Task: estimate the PBEsol result for intermetallic Ni4Au2Ag3 in C2/m.
Answer: total magnetic moment per atom 0.09 Bohr magnetons per atom

Q: What does r²SCAN give for Fe8Co4Si3Ge in P-43m?
A: The total magnetic moment per atom is 1.36 Bohr magnetons per atom.

Task: estimate the SOGGA result for intermetallic Ru2Ir2Co in R3m.
Answer: total magnetic moment per atom 0.31 Bohr magnetons per atom

Q: What does r²SCAN give for intermetallic Ti4CoPd in P4/mmm?
A: The total magnetic moment per atom is 0.10 Bohr magnetons per atom.

Q: What does r²SCAN give for a (110)-oriented surface of ruthenium niobium oxide RuNbO4 in I4_1md (4.8 Å film)?
A: The total magnetic moment per atom is 0.17 Bohr magnetons per atom.

Q: What does rVV10 give for a freestanding sheet of cobalt dioxide (CoO2) in R-3m (2 layers)?
A: The total magnetic moment per atom is 0.33 Bohr magnetons per atom.

Q: What does rMS-RPBEl give for a (111)-oriented surface of iron (Fe) in Fm-3m (11.8 Å film) (remark: doubtful)?
A: The total magnetic moment per atom is 2.76 Bohr magnetons per atom.

Task: estimate the PBEsol result for the (110) surface of MoMnFeAl in F-43m (8.2 Å film).
Answer: total magnetic moment per atom 0.49 Bohr magnetons per atom

Task: estimate the r²SCAN+SOC result for MoBr2Cl2 in C2/m.
Answer: total magnetic moment per atom 0.20 Bohr magnetons per atom

Q: What does SOGGA give for the (110) surface of NdCrO4 in I41/amd (5.1 Å film)?
A: The total magnetic moment per atom is 0.67 Bohr magnetons per atom.

Task: estimate the BEEF-vdW result for a slab cut parallel to the (110) plane of intermetallic MnFeAl2 (about 8 Å thick).
Answer: total magnetic moment per atom 0.93 Bohr magnetons per atom

Q: What does r²SCAN+rVV10 give for the CaMnOS (100) surface in Cmc2_1 (7.5 Å film) (remark: not the ground state)?
A: The total magnetic moment per atom is 1.25 Bohr magnetons per atom.

Q: What does r²SCAN give for the intermetallic Nb8Fe (001) surface in Fmmm (6.8 Å film)?
A: The total magnetic moment per atom is 0.24 Bohr magnetons per atom.

Q: What does HSE06 give for the (010) surface of Co5NiGa6 in Cmmm (18.1 Å film)?
A: The total magnetic moment per atom is 0.57 Bohr magnetons per atom.

Q: What does PBEsol give for the vanadium iron germanide V4FeGe3 in I4/mcm?
A: The total magnetic moment per atom is 0.24 Bohr magnetons per atom.

Q: What does r²SCAN give for a (100)-oriented surface of yttrium vanadium germanide YVGe in P4/nmm (9.6 Å film) (remark: doubtful)?
A: The total magnetic moment per atom is 0.06 Bohr magnetons per atom.